First-principles data

| Compound | System | Functional | Remark | TS energy vs. gas-phase reactant [eV] |
|---|---|---|---|---|
| surface reaction CH3OH* → CH2OH* + H* over Ru(10-15) at a chd coverage of 1.2 per nm² | 1.69 nm² cell, chd: 1,3-cyclohexadiene | rev-vdW-DF2 | this method missed its lab check on clean surfaces' barriers; any barrier to entering the layer is left out | -0.32 |